Computed values

We ran r2SCAN on the (310) face of Sc$_{3}$SeS$_{3}$ [I4$_{1}$32, No. 214] and found that its specific surface energy is 0.70 J m-2.
We ran PBEsol on the (10-11) surface of kotulskite (PdTe) [P63/mmc] and found that its specific surface energy is 0.53 J m-2.
We ran r2SCAN on the (10-11) face of Ni$_{2}$MgLaGe$_{2}$ [P-3m1, No. 164] (without spin polarization) and found that its specific surface energy is 1.22 J m-2.
When the (110) face of Zn$_{2}$Pd$_{2}$Ba [I4/mmm, No. 139] is calculated with r2SCAN, the specific surface energy is 0.84 J m-2.
When the (001) face of ordered Hg$_{0.4}$Cd$_{0.4}$Zn$_{0.2}$Se [I-4m2, No. 119] is calculated with r2SCAN+rVV10 (remark: may be polar), the specific surface energy is 1.33 J m-2.
We ran r2SCAN+rVV10 on the (010) face of monoclinic copper germanium sulphide [Cc, No. 9] and found that its specific surface energy is 0.65 J m-2.
We ran r2SCAN on the (010) face of Bi$_{2}$Cs$_{2}$O$_{5}$ [Imma, No. 74] and found that its specific surface energy is 0.29 J m-2.
When the (104) surface of Sc3MgAg4 [P4/mmm] is calculated with r2SCAN, the specific surface energy is 1.18 J m-2.
When the (1-20) face of IrHf$_{7}$BaO$_{16}$ [P1, No. 1] is calculated with r2SCAN (remark: may be polar), the specific surface energy is 1.04 J m-2.
We ran r2SCAN on the (011) face of Zn$_{3}$LaGe [Cmcm, No. 63] and found that its specific surface energy is 1.04 J m-2.
We ran r2SCAN on the (301) face of AgPN$_{2}$ [I-42d, No. 122] (remark: may be polar) and found that its specific surface energy is 1.71 J m-2.
We ran r2SCAN on the (001) face of CuPdBa$_{2}$ [Pmmn, No. 59] (terminated at a different atomic plane) and found that its specific surface energy is 0.27 J m-2.
We ran r2SCAN on the (110) face of HgCu$_{2}$SiTe$_{2}$Se$_{2}$ [C2, No. 5] and found that its specific surface energy is 0.36 J m-2.
We ran r2SCAN on the (21-30) face of Cu$_{3}$Pt$_{9}$B$_{5}$ [P-62m, No. 189] and found that its specific surface energy is 1.80 J m-2.
We ran r2SCAN on the (11-21) face of MnScGe [P-62m, No. 189] and found that its specific surface energy is 1.41 J m-2.
We ran r2SCAN on the (11-20) face of RhTa$_{8}$ [R-3, No. 148] and found that its specific surface energy is 2.85 J m-2.